Compound  Case  Theory  Remark  Segregation energy from a substitutional site in bulk RuAl (negative if bound) (most stable site) [eV]
Mg substituting for Al at the Σ3 (112)[1-10] symmetric tilt grain boundary in RuAl with the CsCl structure  A = 0.87 nm² per solute  PBEsol  not checked against measurements  -0.31